Calculated properties

According to DFT-r2SCAN, scandium rhodium gallium germanide (Sc3Rh2Ga3Ge) (space group P-62m, No. 189) has a scandium electric field gradient (Vzz) of 2.61 ×10²¹ V/m², an EFG asymmetry parameter η at the Sc site of 0.15, an abs(CQ) for Sc of 13.9 MHz, a highest NQR transition frequency for Sc of 2.97 MHz, a rhodium electric field gradient (Vzz) of 12.3 ×10²¹ V/m² and an EFG asymmetry parameter η at the Rh site of 0.00.
At the r²SCAN+rVV10 level, barium bismuth antimonide (Ba10Bi3Sb3) (space group P-62m, No. 189) shows a bismuth electric field gradient (Vzz) of 17.5 ×10²¹ V/m², an EFG asymmetry parameter η at the Bi site of 0.36, an abs(CQ) for Bi of 179 MHz, a highest NQR transition frequency for Bi of 29.5 MHz, an antimony electric field gradient (Vzz) of 7.48 ×10²¹ V/m² and an EFG asymmetry parameter η at the Sb site of 0.31.